{"formula": "HfTeSe4", "sg": "P2/m", "case": "(100) surface", "xc": "r2SCAN+rVV10", "specific surface energy [J m-2]": 0.15}